Computed values

β-GaSe (P63/mmc), sheet, 1 layer
functional: PBE+D3(BJ)
formation energy: -0.51 eV atom⁻¹

monoclinic HfPtSe₂Te₂ (#6)
functional: PBE+D3(BJ)
average interlayer spacing: 6.136 Å

rock-salt PbSe(110) slab, 17.6 Å thick film
functional: HSE06
EA: 3.70 eV
lab value: PbSe (Fm-3m): electron affinity 4.2 eV

trigonal aluminum gallium phosphide (AlGa₅P₆) (#157)
functional: HSE06+D3(BJ)
theoretical E_g: 2.21 eV

Pb2SnSe2Te (I4/mmm)
functional: PBE
theoretical E_g: 0.00 eV

trigonal In₂GaPAs₂ (#156)
functional: PET-OMat-S (machine-learned potential)
min. optical phonon freq. at Γ (imag. as negative): 39.04 1/cm

trigonal Pb₃SeTe₂(101̄0) slab (#164), 7.8 Å thick film
functional: PBEsol
specific surface energy: 0.43 J m-2

trigonal Ge₃Si₂C (#156), neutral point defect Si_C, supercell of 24 atoms
functional: optB88-vdW
electronic DOS in a window of about ±0.4 eV centered on the Fermi energy: 0.102 states/eV per atom

rhombohedral CdHgSSe (#160)
functional: PET-OMat-S (machine-learned potential)
cell volume per atom: 28.4 A^3/atom

tetragonal tin silicide (SnSi₅) (#119)
functional: PBEsol
Hill shear modulus: 50.99 GPa
polycrystalline Young's modulus (Hill): 126.6 GPa
C11: 158.1 GPa
C12: 31.57 GPa
C13: 55.73 GPa

trigonal BAs (#156), ultrathin sheet, 2-layer stack
functional: HSE06@PBE
ionization potential (IP): 5.13 eV

orthorhombic tungsten molybdenum silicide (W₂MoSi₆) (#69)
functional: PBE
min. optical phonon freq. at Γ (imag. as negative): 136.0 1/cm

rhombohedral CdSiN₂ (#160), neutral point defect Vac_N (4-fold site), 28-atom supercell, referenced to the pure elements
functional: MACE-MPA-0 (machine-learned potential)
formation energy E_f: -0.53 eV

hexagonal ordered Hf₀.₅Zr₀.₅(112̄0) slab (#187), 6.3 Å thick film
functional: PET-OMat-S (machine-learned potential)
specific surface energy: 1.76 J m-2

monoclinic titanium molybdenum nickel germanide (TiMo₂NiGe₈) (#6)
functional: PBE
unit-cell parameter a: 6.586 Å
b-axis length: 3.497 Å
lattice constant c: 8.486 Å
mass density: 7.498 g/cm3
mean nearest-neighbour distance: 2.571 Å
β (conventional cell): 94.75 deg

antifluorite K₂Se(111) slab, 4.3 Å thick film
functional: PBE+D3
remark: doubtful: it includes the strain energy of another functional's geometry
specific surface energy: 0.23 J m-2